trigonal LuYCs2S4 in P-3m1, #164
functional: DFT-HSE06
theoretical E_g (direct): 3.856 eV

rhombohedral HfZnO3 in R-3, #148
functional: DFT-HSE06
theoretical E_g (direct): 6.007 eV

AgFe2IO6 in R3
functional: DFT-PBEsol
theoretical E_g (direct): 0.888 eV

tetragonal Al2GaAs2Sb in I-4m2, #119, uniaxial strain ∥ [100]: +0.75%
functional: DFT-HSE06
theoretical E_g (direct): 1.665 eV

trigonal Mg2BaN2 in P-3m1, #164, at 6 gigapascals
functional: r2SCAN0
theoretical E_g (direct): 3.147 eV

rhombohedral AlScPAs in R3m, #160, -1% (11-20) biaxial strain
functional: DFT-PBEsol
theoretical E_g (direct): 1.383 eV

orthorhombic Cd4MgS2Se3 in Imm2, #44, -3% (001) biaxial strain
functional: r2SCAN0
theoretical E_g (direct): 2.863 eV

chalcopyrite zinc silicon phosphide in I-42d, #122
functional: mBJ
theoretical E_g (direct): 2.026 eV
lab value: smallest direct gap = 2.96 eV (chalcopyrite, 298 K, at Gamma)

pyrite-type germanium dioxide
functional: DFT-HSE06
theoretical E_g (direct): 3.188 eV
lab value: GeO2 (rutile, P42/mnm): band gap = 4.68 eV

NbTe2Br2 in P-1, +3% biaxial strain in the (001) plane
functional: r2SCAN+D3(BJ)
theoretical E_g (direct): 0.613 eV

MgHfIrAl in F-43m
functional: DFT-r2SCAN
theoretical E_g (direct): 1.660 eV

tetragonal GaPt2Ti2Sb in I-42d, #122
functional: DFT-PBEsol
theoretical E_g (direct): 0.737 eV